LC-ωPBE-D3(BJ)/SMD//B3LYP-D4 gives aqueous-phase Si–C scission by OH⁻ in the Si(CH2SiH3)2(OH)-CH2SiH3 cluster model of SiC or SiCO (3 additional explicit water molecules, 1 M etchant, associative mechanism) (remark: this method missed its lab check) a Gibbs free energy of the reactant complex relative to the separated reactants at 25 °C of 1.5 kJ mol⁻¹, an activation free energy from the separated reactants to the first transition state (Si–O bond formation) at 25 °C of 74.7 kJ mol⁻¹, a Gibbs free energy of the intermediate (adduct) relative to the separated reactants at 25 °C of 54.8 kJ mol⁻¹, a ΔG_TS2 relative to the free reactants (Si-C breaking with H transfer, T = 25 °C) of 134.2 kJ mol⁻¹ and a product-complex free energy at 25 °C, referenced to the free reactants of -69.1 kJ mol⁻¹.
PBE0-D3(BJ)/SMD//B3LYP-D4 predicts that the aqueous cleavage of the Nb-O bond of NbO(OH)2-ONbO(OH)2 (a cluster model of Nb2O5) by acid hydrolysis with H3O⁺ (3 further explicit waters, etchant at 1 mol/L, hydrolysis) (remark: this method missed its lab check; includes the metal's uptake of water; the metal may hold too few waters; forms with a further bridge, which can be much lower, were left out) has a Gibbs free energy of the reactant complex relative to the separated reactants at 25 °C of -7.4 kJ mol⁻¹ and a product-complex free energy at 25 °C, referenced to the free reactants of 34.3 kJ mol⁻¹.